First-principles data

* Al3NbNiW (space group R3m): MS1 volume 14.1 Å³/atom
* As2Sc3 (space group R-3m): HSE06 calculated band-gap energy 0.00 eV
* Br8HfTh (space group I-4m2): PBEsol formation energy -1.65 eV atom⁻¹
* Sr2NaLaIr (space group P4/mmm): HSE06 B0 30 GPa